DFT results

Compound & Space group & Theory & Remark & Energy of mixing from HfZrTiTe6 and HfZrTiSe6 in the Cm structure [meV/atom] \\
\hline
HfZrTiTe3Se3 & Cm, no. 8 & optPBE-vdW & doubtful: it includes the strain energy of another functional's geometry & -0.668 \\